Crystal, Symmetry, System, Method, Remark, Average volume per atom [Å³ per atom]
rhombohedral CdHg2Zn2O5, R3m, -, HISS+SOC, -, 14
NaLiBe2P2, P-3m1, -, r2SCAN meta-GGA, -, 16
rhombohedral La2Ge2Se, R-3m, at 8 GPa, DFT-LDA, -, 22
SrTiIrGa, F-43m, -, HSE06 hybrid DFT, -, 18
tetragonal HfCo2Ag, P4/mmm, -, r2SCAN meta-GGA, -, 14
cubic Mo6AlSi, Pm-3, -, HSE06 hybrid DFT, -, 15
tetragonal Sc2ZrGaN, P4/mmm, -, WC, -, 16
TiSiO4, Cmmm, -, DFT (PBEsol), -, 9
MgScNO, P4/mmm, -, PBEsol+D3(BJ)-ATM, -, 10
Pb4MgS3Se2, I4mm, -, r2SCAN meta-GGA, -, 26
PtNi2Ga, P4/mmm, -, HISS, doubtful: it relaxed to a cell whose proportions differ from the given one's by over 8%, 13
Si3Ge7, R3m, -, GAM, -, 23
Al2Hf2O7, C2/m, -, HSE06 hybrid DFT, -, 12
monoclinic sodium aurate, C2/m, -, DFT (PBEsol), -, 13
tetragonal YTeBr, P4/nmm, -, DFT (PBEsol), -, 27
cubic Be3ZnSe4, P-43m, at 2.5 GPa, HSE06 hybrid DFT, -, 18
3R-niobium(IV) sulfide, R3m, -, r2SCAN+D3(BJ), -, 19
monoclinic OsHBr6, C2/m, at 2 GPa, optB88-vdW, -, 24
tetragonal PdAu2In, I-4m2, -, PET-OMAD-S (machine-learned potential), -, 17
monoclinic Sc4ZrTi3In4, C2/m, -, DFT (PBEsol), -, 21
cubic magnesium dioxide, Pa-3, -1.5% biaxial strain in the (001) plane, PBEsol+D3(BJ), -, 9
monoclinic BaKAuF6, C2, -, HSE06 hybrid DFT, -, 20
KAgPo, P4/nmm, -, DFT-LDA, -, 30
cubic Eu3InO, Pm-3m, -, HSE06 hybrid DFT, -, 27